Within r2SCAN meta-GGA, cubic SnO in P213 is found to have a calculated Kane energy of the transition across the least direct gap of 1.74 eV and a calculated height of the onset of absorption above the band gap of 0.03 eV.
tetragonal Pd4AgCdP in P4/mmm was studied in DFT (PBEsol), where its resistivity at 300 K of a square wire 8 nm wide equals 27.5 μΩ cm.
zinc-blende AlAs in F-43m was studied in r2SCAN+rVV10, where its formation energy equals -0.61 eV/atom. Experimentally, it has a formation enthalpy of -27.8 kcal/mol, or -0.603 eV/atom (298 K).
Within r2SCAN meta-GGA, rhombohedral Na2(N3)Cl in R-3m is found to have a density of 1.98 g/cm³, an energy above competing phases of 11 meV/atom and a cohesive energy of 3.74 eV/atom.
Ba2OS in P4/nmm was studied in rev-vdW-DF2, where its volume equals 27.9 Å³/atom.
Within r2SCAN, on the structure from HSE06, of the electrons alone, at long wavelengths, orthorhombic PbBiO2Cl in Cmcm is found to have a refractive index in r2SCAN of 2.263 and a birefringence in r2SCAN of 0.127.
Within r2SCAN meta-GGA, orthorhombic SrAg in Cmcm is found to have a magnetic moment of 0.00 μB/atom.
BaMg4 in I4/mmm was studied in r2SCAN meta-GGA, where its calculated band gap equals 0.00 eV.